Computed values

Ba2Ir in No. 186 | BEEF-vdW | density of states within about 0.2 eV of the Fermi energy 0.712 states/eV per atom
HfNbMn2 in P4/mmm | DFT (PBEsol) | density of states within about 0.2 eV of the Fermi energy 0.799 states/eV per atom | average electron speed at the Fermi level 3.663 10⁵ m/s | spin polarization near EF -13.69 % | polycrystalline shear modulus in the Voigt-Reuss-Hill approximation 82.73 GPa | polycrystalline Young's modulus (Hill) 218.7 GPa | elastic tensor component C11 385.5 GPa
AuGa3Sc2 in No. 156 | vdW-DF2 | density of states within about 0.2 eV of the Fermi energy 0.269 states/eV per atom
Ni2Ag2SnSb in P4mm | HISS+SOC (remark: doubtful) | density of states within about 0.2 eV of the Fermi energy 0.336 states/eV per atom
Ag2Al3Ni in No. 123, lattice parameters set to Rh2NiAl3 values | HSE06 hybrid DFT | density of states within about 0.2 eV of the Fermi energy 0.136 states/eV per atom
Cu4HfSc in No. 123, lattice parameters set to ScHfAu4 values | HSE06 hybrid DFT | density of states within about 0.2 eV of the Fermi energy 0.362 states/eV per atom
AgFe2Ni3 in No. 123 | r2SCAN meta-GGA (remark: doubtful: it relaxed to a cell whose proportions differ from the given one's by over 8%) | density of states within about 0.2 eV of the Fermi energy 0.665 states/eV per atom | spin polarization near EF -58.33 % | polycrystalline shear modulus in the Voigt-Reuss-Hill approximation 50.95 GPa | polycrystalline Young's modulus (Hill) 138.3 GPa | elastic tensor component C11 233.7 GPa | elastic tensor component C12 84.92 GPa
In2Rh in No. 140 | DFT (PBEsol) (remark: doubtful) | density of states within about 0.2 eV of the Fermi energy 0.524 states/eV per atom
CuSn3O4 in Amm2 | DFT-LDA | density of states within about 0.2 eV of the Fermi energy 0.265 states/eV per atom
BaSi2 in No. 191, -0.5% [11-20] uniaxial strain | DFT-LDA | density of states within about 0.2 eV of the Fermi energy 0.561 states/eV per atom | average electron speed at the Fermi level 5.484 10⁵ m/s | E_strain 0.016 meV per atom | uniaxial stress σ (positive in tension) -0.107 GPa
MgPd5 in No. 65, +2.4% (001) biaxial strain | r2SCAN meta-GGA | density of states within about 0.2 eV of the Fermi energy 0.983 states/eV per atom | E_strain 6.629 meV per atom | half-trace of the in-plane stress tensor (compression negative) 2.419 GPa
TiCu2Sb in P4/mmm | r2SCAN+SOC | density of states within about 0.2 eV of the Fermi energy 0.423 states/eV per atom | average electron speed at the Fermi level 4.787 10⁵ m/s
Y2IrSi2 in P4/mbm | AM05 | density of states within about 0.2 eV of the Fermi energy 0.496 states/eV per atom
BiCa in No. 194, +1.6% biaxial strain in (0001), no Poisson relaxation | r2SCAN+SOC | density of states within about 0.2 eV of the Fermi energy 0.323 states/eV per atom | average electron speed at the Fermi level 7.539 10⁵ m/s | half-trace of the in-plane stress tensor (compression negative) 1.276 GPa
Ge2YZn2 in No. 164 | MS2 | density of states within about 0.2 eV of the Fermi energy 0.396 states/eV per atom
InS2Ta in No. 187, uniaxial ε_[0001] = +2.4%, ε⊥ = 0 | LDA (VWN) | density of states within about 0.2 eV of the Fermi energy 0.387 states/eV per atom | average electron speed at the Fermi level 4.977 10⁵ m/s
RhZr3 in No. 223 | HSE06 hybrid DFT | density of states within about 0.2 eV of the Fermi energy 1.026 states/eV per atom | elastic tensor component C11 127.9 GPa | elastic tensor component C12 131.1 GPa | elastic tensor component C44 -117.8 GPa
SrCaAuCu in Amm2 | HSE12 | density of states within about 0.2 eV of the Fermi energy 0.425 states/eV per atom | average electron speed at the Fermi level 6.092 10⁵ m/s
Pt8Ta in No. 139, -0.8% [100] uniaxial strain | r2SCAN meta-GGA | density of states within about 0.2 eV of the Fermi energy 0.829 states/eV per atom | E_strain 0.785 meV per atom | uniaxial stress σ (positive in tension) -1.985 GPa
Ag2CaMg2 in No. 139, -1% (100) biaxial strain | SCAN | density of states within about 0.2 eV of the Fermi energy 0.457 states/eV per atom
1T-VS2 in P-3m1, -1.2% uniaxial strain along [11-20] | r2SCAN meta-GGA | density of states within about 0.2 eV of the Fermi energy 0.350 states/eV per atom | average electron speed at the Fermi level 1.805 10⁵ m/s | spin polarization near EF 52.39 % | maximum local spin moment 1.053 μ_B
Hf3ON in R3m | HISS | density of states within about 0.2 eV of the Fermi energy 0.268 states/eV per atom
Pd7Ni in Fm-3m | HSE06 hybrid DFT | density of states within about 0.2 eV of the Fermi energy 0.717 states/eV per atom | spin polarization near EF -78.95 % | maximum local spin moment 1.355 μ_B
AlMo3 in No. 71 | HSE06 hybrid DFT | density of states within about 0.2 eV of the Fermi energy 0.583 states/eV per atom | average electron speed at the Fermi level 4.584 10⁵ m/s